| Compound | Symmetry | System | Theory | Remark | Result |
|---|---|---|---|---|---|
| Ca<sub>2</sub>AuAg | P4/mmm, No. 123 | - | HSE06 hybrid DFT | - | volume per atom 25.2 Å³ per atom |
| ZnInAlSe<sub>3</sub>Te | P1, No. 1 | - | DFT (PBEsol) | - | incompressibility 37 GPa |
| Ag<sub>3</sub>SO<sub>4</sub>F | P-43m, No. 215 | under uniaxial strain of -3% in the [110] direction | r2SCAN meta-GGA | - | strain energy E<sub>s</sub> 0.960 meV per atom; uniaxial tensile stress (negative in compression) -0.772 GPa |
| BaSrNb<sub>2</sub>O<sub>6</sub> | Fm-3m, No. 225 | - | MACE-MPA-0 (machine-learned potential) | - | incompressibility 163 GPa |
| Sn<sub>7</sub>GeAs<sub>8</sub>Se<sub>8</sub> | P2, No. 3 | external pressure of 1 GPa | r2SCAN+D3(BJ) | - | computed E<sub>gap</sub> 1.46 eV |
| AgSbS | Pmn21 | on the lattice of CuSbS | PET-OMat-S (machine-learned potential) | without LO-TO splitting | highest Γ-point phonon frequency 350 cm-1 |
| ZrMoNiSi$_3$ | Amm2 | on the lattice of ZrHfNiSi3 | HSEsol | - | computed E<sub>gap</sub> 0.00 eV |
| Ga4NP2Sb | P3m1 | - | r2SCAN+rVV10 | - | average DOS within approximately ±0.2 eV of the Fermi level 0.096 states/eV per atom |